Simulation summary

MgO (Fm-3m), interstitial As | r2SCAN (remark: this charge state isn't settled) | arsenic Bader net charge at a total defect charge of +3: 1.65 e | arsenic Bader net charge at a total defect charge of +1: 0.25 e | arsenic Bader net charge at a total defect charge of -1: -1.01 e
2H-WSe2 (P63/mmc), Ag on W's site | DD-RSH-CAM | maximum stable charge state: 1 e | lowest value of q among the stable charge states: -2 e